- PtTeCl2 (P-1): GAM me* 0.55 mₑ
- InHfF₅ (Imm2): r²SCAN me* 0.75 mₑ
- Cs₄BeSb₂ (R3̄m): LAK me* 0.34 mₑ
- MgGeN2 (I-42d): r²SCAN me* 0.25 mₑ